Simulation summary

hexagonal YMgPd in P-62m was studied in DFT-r2SCAN, where its density ρ equals 5.61 g/cm³, its energy relative to competing phases equals -18 meV/atom, its atomisation energy per atom equals 4.00 eV/atom and its Fermi-level density of states equals 0.83 per eV per atom. rhombohedral La4P3Br in R-3m was studied in DFT-r2SCAN, where its density ρ equals 5.34 g/cm³, its energy relative to competing phases equals 34 meV/atom, its atomisation energy per atom equals 5.23 eV/atom and its Fermi-level density of states equals 0.46 per eV per atom. Within DFT-r2SCAN, PrMg5 in P6/mmm is found to have a density ρ of 2.83 g/cm³, an energy relative to competing phases of 45 meV/atom and a Fermi-level density of states of 0.68 per eV per atom. Within r2SCAN+rVV10, Sc3GeC in Pm-3m is found to have a density ρ of 4.21 g/cm³, an energy relative to competing phases of -52 meV/atom, an atomisation energy per atom of 5.75 eV/atom and a Fermi-level density of states of 0.46 per eV per atom. monoclinic Sc2OI3 in C2/m was studied in r2SCAN+rVV10, where its density ρ equals 4.66 g/cm³, its energy relative to competing phases equals 7 meV/atom and its atomisation energy per atom equals 4.67 eV/atom. cubic Ca6ThO8 in Fm-3m was studied in DFT-r2SCAN, where its density ρ equals 4.29 g/cm³, its energy relative to competing phases equals 160 meV/atom and its atomisation energy per atom equals 6.00 eV/atom. Within DFT-r2SCAN, orthorhombic Ru6Ga5Ge in Cmmm is found to have a density ρ of 10.55 g/cm³, an energy relative to competing phases of 0 meV/atom, an atomisation energy per atom of 4.98 eV/atom and a Fermi-level density of states of 0.79 per eV per atom. orthorhombic TaWB in Cmcm was studied in DFT-r2SCAN, where its density ρ equals 16.22 g/cm³, its energy relative to competing phases equals 21 meV/atom, its atomisation energy per atom equals 7.96 eV/atom and its Fermi-level density of states equals 0.29 per eV per atom.